PBE0-D3(BJ)//ωB97X-D3(BJ) run on dissociative electron attachment to gas-phase Cr(CO)5(N2) producing Cr(CO)5⁻ and N2 (remark: not checked against measurements) finished: thermodynamic threshold (T = 0 K) = -1.28 eV
HSE06 hybrid DFT run on C-type Sc2O3, K_i, atoms exchanged with reservoirs of the pure elements (remark: a lower state may be missing; not checked against measurements) finished: E_form (E_F at midgap) = 3.89 eV, lowest-formation-energy charge state at midgap = 1 e, formation energy at the VBM for charge state +1 = 1.03 eV, formation energy at the VBM for charge state 0 = 5.93 eV
DD-PBE0 on HSE06 geometries run on beta-Ga2O3 in C2/m, Li_Ga–Li_i pair, charge 0, spin 1/2, on the Ga site with 4 O at a mean 1.84 Å, about C1 symmetry, nucleus: Ga with 6 O at 1.93 to 2.06 Å, 2.0 Å from the atom with the most spin (remark: a lower, rearranged state exists; the isotropic part lacks core polarization) finished: Fermi contact term for ⁶⁹Ga = -62.4 MHz, axial hyperfine coupling constant b of ⁶⁹Ga (with A∥ = a + 2b) = 0.36 MHz
DFT-LDA run on wurtzite-type GaN with lithium substituted on 2.08% and silicon on 4.17% of the cation sites, σ = 0, Ga45Si2LiN48 SQS (one configuration), homogeneous P reversal, wurtzite → h-BN-like → inverted wurtzite (remark: the same calculation in r2SCAN+rVV10 missed its lab check; real films switch at far lower fields) finished: intrinsic coercive field for forward switching, from the steepest slope of the energy path = 40.8 MV/cm, intrinsic switching field from the maximum slope of the energy path, backward = 41.1 MV/cm
HSE06 on r²SCAN+rVV10 geometries run on HfO2, tetragonal, S.G. P42/nmc, 12.5% of cation sites occupied by Ce, +2% biaxial strain relative to the polar phase's (001) plane, lowest-energy orientation for this phase, one Hf28Ce4O64 SQS cell (remark: not checked against measurements; the tetragonal cell is distorted, and is tetragonal only on average) finished: E_HOMO − E_HOMO(polar Pca2_1 film), anion-aligned = -0.07 eV, CBM position referenced to the CBM of the polar Pca21 film, using anion alignment = 0.16 eV
r²SCAN+rVV10 run on amorphous SiO2 slab with 2.1 –OSiMe3/nm² and 2.1 OH/nm² on its surface, O atom (in C4H13HfO4; bonded to H, C and Hf) of reacted Hf(OMe)4 (turned into C4H13HfO4 (with H from the slab, on O)), adsorption density 0.69 nm⁻² (remark: one small patch, and a learned potential made the glass; the surface is metastable, as it has a lower form; other products may be lower) finished: bond length d(O-H) = 0.97 Å, bond length d(O-C) = 1.44 Å, bond length d(O-Hf) = 2.37 Å, height above the topmost non-hydrogen atom of the adsorbate-free surface = -2.6 Å
rev-vdW-DF2 run on solid Mn(C6H5O)(CO)3 (C6H5O has SMILES [O-]C=C1C=CC=C1), P21/c molecular crystal with 4 formula units in the primitive unit cell (remark: this method missed its lab check on differences between like compounds; this functional's sublimation energies depend on the pseudopotentials) finished: vibrationless sublimation energy Δ_subE at 0 K = 100.7 kJ mol⁻¹, latent heat of sublimation at 298 K = 94.7 kJ mol⁻¹, intermolecular cohesive energy (molecules fixed in their crystal conformation) = 102.3 kJ mol⁻¹, molecular relaxation energy (gas-phase minimum minus isolated molecule at its crystal geometry) = -1.6 kJ mol⁻¹
rev-vdW-DF2//r²SCAN+rVV10 run on fluorinated rutile SnO2(110) (9.3 F/nm²), ligand transfer F* + AlCl(CH3)2 → Cl* + AlF(CH3)2, which hands Cl to a top Sn atom (originally bonded to 5 O and 1 F), 1.29 nm² supercell (remark: not checked against measurements; other bonds change too; sensitive to the slab's thickness) finished: energy change of reaction, separated reactants to products after desorption = -0.50 eV
rev-vdW-DF2 on r²SCAN+rVV10 geometries run on amorphous In2O3, one He atom, at one cell's lowest site, centred 2.18 Å from the nearest atom of the undisturbed glass, closest contact He to O 2.28 Å (remark: not checked against measurements; a learned potential made the glass) finished: insertion energy (from the gas phase, negative when bound) = 0.56 eV
r²SCAN+rVV10//rev-vdW-DF2 run on dissociation of adsorbed SiH2I2 into adsorbed SiHI2 and H on the I-covered, Si-terminated Mo3Si(110) surface (5.9 I nm⁻²), supercell area of 1.35 nm² (remark: the same calculation in rev-vdW-DF2 missed its lab check on clean surfaces' barriers; the layer rearranges into a higher form than its reference, and a lower one may exist) finished: activation energy (E_a) relative to the adsorbed reactant state = 1.14 eV, reverse activation energy relative to the separately adsorbed products = 0.43 eV
HSE06 hybrid DFT run on hexagonal La2O3, Ni_La, charge -2, spin 1/2, about C1 symmetry, nucleus: Ni with 3 O at 1.94 to 2.10 Å and 2 La at 3.00 to 3.02 Å, part of the defect and with the most spin (remark: transition-metal guests' couplings missed their lab check; the orbital term is left out, and may be large) finished: b(⁶¹Ni) (A∥ = a_iso + 2b) = 75.7 MHz
r²SCAN+rVV10 run on (111) surface of germanium with every outermost atom terminated by a single hydrogen atom, etch step (*Ge)3GeH + N2O(g) → (*Ge)2GeH-O-*Ge + N2(g) (N2O inserting O into the Ge-Ge back bond), cell area 1.25 nm² (remark: not checked against measurements) finished: E_ads = E(surface + reactant) − E(surface) − E(reactant) = -0.15 eV, ΣE(isolated products) − ΣE(isolated reactants) = -2.14 eV, reaction energy ΔE_r (free reactants to adsorbed products, desorption excluded) = -2.23 eV, energy required to desorb the volatile reaction product = 0.09 eV
RPBE//rev-vdW-DF2 run on the reaction CoCp(CO)2* → CoCp(CO)* + CO* on Si-terminated CoSi2(111) precovered with 8.1 Cl per nm², 1.49 nm² cell (remark: the surface itself rearranges; the reactant is unbound in this method, so this means little) finished: activation energy (E_a) relative to the adsorbed reactant state = 1.76 eV
r²SCAN+rVV10 run on one palladium atom adsorbed on a 1T-phase PtSe2 monolayer (remark: this method missed its lab check on barriers) finished: hopping barrier along the easiest diffusion direction = 0.194 eV
GGA-PBEsol run on rock-salt CaO supercell with 4 of its 16 Ca atoms replaced by Mg, stress-free SQS, one configuration, sp. gr. Cm, pseudocubic c ≥ b ≥ a (remark: not checked against measurements; includes local shifts around the defects) finished: average a-axis polar displacement of calcium atoms = 0.000 Å, average b-axis polar displacement of calcium atoms = 0.000 Å, mean Ca polar displacement ⟨u_c⟩ = 0.010 Å, ionic dipole moment per unit volume from formal charges = 2.2 μC/cm²
r2SCAN meta-GGA run on amorphous In-Ga oxide (In:Ga = 3:1), In atom (bonded to 6 O; 3.85 Å from the defect) at an O vacancy holding one H (charge -1; as H on metal; the missing O was bonded to 3 In and 1 Ga; nearest metals In at 1.9 Å, In at 2.0 Å, Ga at 2.1 Å, In at 2.7 Å and Ga at 3.7 Å) (remark: such values missed their lab check, which had only other elements; a learned potential made the glass; it may ionize in a larger cell; metals trap two of the electrons, and in HSE06 such forms are almost never as stable as charge +1; the sign means little, as η is near 1) finished: ¹¹⁵In NQCC (C_Q) = 114 MHz, electric field gradient asymmetry parameter = 0.95